Computed values

crystal; symmetry; case; theory; result
rhombohedral TiHfNO; R3m, rhombohedral; -; MACE-MPA-0 (machine-learned potential); compression modulus 204 GPa
NiAs-type CrTe; -; (11-20)-oriented surface, slab thickness = 8.3 Å; DFT-PBE; WF 4.29 eV
delafossite AlCuO2; R-3m, rhombohedral; neutral Cu_Al center, 28-atom supercell at +0.8% (0001) epitaxial strain; DFT-r2SCAN; "net spin magnetic moment per cell 2 μ_B; highest spin magnetic moment among all atomic sites 0.818 μ_B"
MgCoF4; Cmmm; (010) surface, 9.9 Å film; DFT-PBEsol; WF 5.17 eV